First-principles data

According to PBEsol, the (110) surface of Ta5Rh4Pt (P4/mmm) (4.0 Å film) has a workfunction of 4.2 eV.
According to r²SCAN, the (110) surface of PdAu2Sn2Sb2 (C2/m) (11.8 Å film) has a workfunction of 4.5 eV.
At the HSE06 level, Hg substituting for In in a sheet of InSbSe3 (1 in 4) (remark: doubtful) shows a workfunction of 5.8 eV.
According to r²SCAN, a (1 0 0)-oriented surface of Sr-Zn-Al compound Sr6Zn5Al (Cmmm) (film 8.1 angstroms in thickness) has a workfunction of 2.8 eV.
At the r²SCAN level, the (10-11) surface of WPd4 (R-3m) (9.5 Å film) shows a workfunction of 4.7 eV.
At the PBEsol level, a (10-11)-oriented surface of Pd-Ni-Sn compound PdNi2Sn4 (R-3m) (film 10.6 angstroms in thickness) shows a workfunction of 4.4 eV.
At the PBEsol level, a (11-20)-oriented surface of lutetium gold silicide (LuAuSi) (P-6m2) (film 4.3 angstroms in thickness) shows a workfunction of 4.3 eV.
At the PBEsol level, a (1 1 0)-oriented surface of Fe-Pt-Pd-Ni compound Fe5Pt3PdNi (P4mm) (film 7.5 angstroms in thickness) shows a workfunction of 5.0 eV.
According to r²SCAN, a (1 0 0)-oriented surface of Sr-Pd-Au compound SrPd2Au4 (I4/mmm) (film 7.0 angstroms in thickness) has a workfunction of 4.5 eV.
According to BEEF-vdW, a (0 1 0)-oriented surface of Y-Al compound Y2Al (Pnma) (film 10.1 angstroms in thickness) has a workfunction of 3.7 eV.
According to MS1, a (11-20) film of LaFe2Si (about 8 Å thick (on the ordered crystal's own axes)) has a workfunction of 3.5 eV.
At the HSE06 level, a (10-10)-oriented surface of Pd-Ni-Au compound Pd2NiAu (R-3m) (film 7.9 angstroms in thickness) shows a workfunction of 4.8 eV.
At the PBEsol level, the (110) surface of TaAu5 (C2/m) (5.6 Å film) (remark: doubtful: this method may have relaxed the cell to another structure than the given one) shows a workfunction of 5.0 eV.
At the r²SCAN level, a (10-10)-oriented surface of Ta-Ir-Al compound TaIrAl (P-62m) (film 6.4 angstroms in thickness) shows a workfunction of 4.4 eV.
According to BEEF-vdW, the (100) surface of VSn2 (I4/mcm) (10.0 Å film) has a workfunction of 4.6 eV.
At the HSEsol level, a (110)-oriented film of titanium niobium antimonide (Ti2NbSb) (≈10-Å-thick layer with the outermost Sb substituted by As, indices in the ordered crystal's lattice basis) shows a workfunction of 4.2 eV.